[rVV10] 8H polytype of cadmium iodide in #156, Te-for-I substitution (site 2 of 8), on 1 of 24 sublattice sites: total magnetic moment per cell = 1 μB, highest spin moment of any atom = 0.378 μB
[MACE-MPA-0 (machine-learned potential)] V3Ag2 in I4/mmm, (110) surface, 6.4 Å film: surface formation energy = 1.50 J/m²
[HSE] IrSn2 in Fm-3m, Pt substituting for Ir, 1 in 8: energy of substitution = -0.69 eV
[r²SCAN] BaSr2FeO5 (010) surface in #71, thickness t = 8.8 Å (remark: doubtful): electronic DOS in a window of about ±0.2 eV centered on the Fermi energy = 0.059 states/eV per atom, spin polarisation in the vicinity of the Fermi level = -31.65 %, highest spin moment of any atom = 3.826 μB
[GGA-PBEsol] MgPdGa, (10-10)-cut slab, thickness ≈ 8 Å, indices referred to the ordered cell, In substituted for the outermost Ga: WF = 4.24 eV
[SevenNet-l3i5 (machine-learned potential)] Sn5Ge5Si2 in #8, neutral Si on the Ge site (next to 2 Ge and 2 Sn), 36-atom supercell, referenced to the pure elements: E_f = 0.24 eV
[r²SCAN] Nb2Rh9Zn in #123, neutral Nb on the Zn site, periodic cell with 48 atoms: mean outward relaxation of the nearest neighbours around the defect = 0.007 Å, max. displacement of host atoms = 0.052 Å
[r2SCAN+rVV10] BaNi3P2 (100) surface in #12, thickness t = 13.2 Å: surface formation energy = 1.40 J/m²